First-principles data

| formula | symmetry | method | V/N [Å^3/atom] |
|---|---|---|---|
| ZrTiSi2O8 | I-4m2 | MACE-MPA-0+D3(BJ) (machine-learned potential) | 10.5 |
| ZrNb2Co4Ge4 | Immm | r²SCAN | 14.1 |